First-principles data

- Ga4Al3P7 [Imm2], point defect Pb(Ga) (site 2 of 2), site fraction 1/8: r2SCAN+SOC substitution energy E_sub 2.46 eV
- Cs2AgBiBr6 [Fm-3m], Sb substituting for Bi, 1 in 4: BLYP+D3 (remark: doubtful: it includes the strain energy of another functional's geometry) substitution energy E_sub 0.47 eV
- Ba3HfTi2O9 [P-3m1], point defect Ga(Ti), site fraction 1/6: r²SCAN substitution energy E_sub 6.20 eV
- Au2SnBi [P-6m2], Si substituting for Bi, 1 in 8: PET-OMat-S (machine-learned potential) substitution energy E_sub 0.22 eV